Within BEEF-vdW on rev-vdW-DF2 geometries, an ordered monolayer of the phosphonic acid C7H9O3P (R-PO(OH)2 → RPO3H* + H*, R = benzyl, H* on a surface anion) on bare α-Al₂O₃(0001) slab (3.41 × 10¹⁴ molecules/cm², 2 per cell) (remark: this kind of calculation missed its lab check; such changes were mostly too negative; protons moved, so the layer isn't quite the equation's product; includes a rearrangement of the surface) is found to have a WF shift vs. uncoated substrate (flat-band vacuum-level step) of -0.16 eV.

Within HISS, an N vacancy near the interface of Al2O3 on GaN(0001) (6.1 Å into the GaN from interface 2, the N face, (000-1), of GaN against Al2O3, total charge +2, reaction: H in the N vacancy → the vacancy + H on a nearby anion) (remark: one path at one site in one model; the products have a lower arrangement; not checked against measurements) is found to have an activation energy of the reverse reaction of 1.08 eV and a reaction energy of 1.57 eV.

Within r2SCAN, an O atom (bonded to 3 Ga; 3.87 Å from the defect) at an O vacancy with one H 2.2 Å away (charge -1; as H on metal; the missing O was bonded to 3 Ga; the metals nearest to the vacant site are Ga at 1.5 Å, Ga at 1.6 Å, Ga at 2.2 Å, In at 3.2 Å and Ga at 3.4 Å) in indium gallium oxide (amorphous, 1 In per 5 Ga) (remark: not checked against measurements; a learned potential made the glass; metals trap two of the electrons, and in HSE06 such forms are almost never as stable as charge +1; without the cell's charged background, about 0.2 eV higher per unit of positive charge; with the core hole its sign may differ) is found to have an O 1s binding energy shift in the initial-state approximation, relative to the O mean in the pristine film of 0.74 eV and an initial-state ΔBE(O 1s) vs. the same atom without the defect of 0.01 eV.

Within LAK on r²SCAN geometries, an In atom (neighbours O at 2.12, 2.12, 2.15 and 2.29 Å; H at 2.05 Å; nearest metal Zn at 3.21 Å; 2.05 Å from the defect) at an O vacancy with one H 2.2 Å away (charge 0; as H on metal; the missing O was bonded to 2 In and 1 Ga; the metals nearest to the vacant site are Ga at 1.7 Å, In at 2.0 Å, In at 2.4 Å, Ga at 3.4 Å and Zn at 3.5 Å) in amorphous multicomponent oxide with In, Ga and Zn cations in a mole ratio of 3:1:2 (remark: not checked against measurements; a learned potential made the glass; the isotropic part lacks core polarization; this form is never the stable one in HSE06) is found to have an isotropic part of the ¹¹⁵In hyperfine tensor of 175 MHz, a ¹¹⁵In A-tensor principal value (smallest by absolute value) of 149 MHz, a ¹¹⁵In hyperfine interaction along the principal axis of second-strongest coupling of 155 MHz and a ¹¹⁵In hyperfine coupling tensor principal component (largest in magnitude) of 221 MHz.